According to r²SCAN, the triclinic Ag6BiF12(001) surface in P-1 (terminated by F over Ag and F) has a magnetic moment within the atomic spheres of the uppermost Ag atoms of 0.45 μB.

According to r2SCAN+U, the monoclinic SrLaMnTaO6(010) surface in Pc (terminated by O over O) has a magnetic moment within the atomic spheres of the uppermost Mn atoms of 3.97 μB.

At the r²SCAN level, the orthorhombic FeAl2(010) surface in Fddd (terminated by Al over Fe) shows a magnetic moment within the atomic spheres of the uppermost Fe atoms of 2.30 μB.

According to r²SCAN, the cubic V3Sn(111) surface in Pm-3n (terminated by half a plane of Sn over 3 V) has a magnetic moment within the atomic spheres of the uppermost V atoms of 2.10 μB.

At the r²SCAN level, the cubic La21Fe8C12Bi7(110) surface in Fm-3m (terminated by 2 Bi over 2 La and 4 La) shows a magnetic moment within the atomic spheres of the uppermost Fe atoms of 2.17 μB.

According to r²SCAN, the (11-20) surface of NiSc7Cl12 in R-3 (ending in Cl over Cl and Cl) has a magnetic moment within the atomic spheres of the uppermost Sc atoms of 0.00 μB.

At the r²SCAN level, the monoclinic YbTaO4(001) surface in P2/c (terminated by half a plane of O over O, YbTa, O and 2 O) shows a magnetic moment within the atomic spheres of the uppermost Yb atoms of 0.89 μB.

At the r²SCAN level, the monoclinic CuV4O11(010) surface in Cm (terminated by CuV4O11 over CuV4O11) shows a magnetic moment within the atomic spheres of the uppermost Cu atoms of 0.60 μB.

According to r2SCAN+U, the double perovskite Ba2MnWO6(110) surface (terminated by 2 O over Ba2MnWO2) has a magnetic moment within the atomic spheres of the uppermost Mn atoms of 3.95 μB.

At the r2SCAN+U level, the rhombohedral SrMn(SO4)2(10-14) surface in R-3 (terminated by O over O and O) shows a magnetic moment within the atomic spheres of the uppermost Mn atoms of 4.21 μB.

At the r²SCAN level, the tetragonal Sc2CoIn(102) surface in P4/mmm (terminated by Sc over CoIn) shows a magnetic moment within the atomic spheres of the uppermost Co atoms of 1.18 μB.

At the r2SCAN+rVV10 level, the orthorhombic Rb2PuCl5(010) surface in Pnma (terminated by Rb over Cl) shows a magnetic moment within the atomic spheres of the uppermost Pu atoms of 4.69 μB.

According to r²SCAN, the (100) surface of BaSrCuO3 in C2/m (ending in BaSrO2 over Cu2O2) has a magnetic moment within the atomic spheres of the uppermost Cu atoms of 0.41 μB.

At the r²SCAN level, the double perovskite LiBa2OsO6(111) surface (terminated by half a plane of Li over BaO3) shows a magnetic moment within the atomic spheres of the uppermost Os atoms of 0.39 μB.

At the r2SCAN+U level, the triclinic SrCo2(PO4)2(001) surface in P-1 (terminated by Co over O) shows a magnetic moment within the atomic spheres of the uppermost Co atoms of 2.52 μB.

At the r²SCAN level, the cubic ScHfCoIr(110) surface in F-43m (terminated by ScHfCoIr over ScHfCoIr) shows a magnetic moment within the atomic spheres of the uppermost Co atoms of 1.47 μB.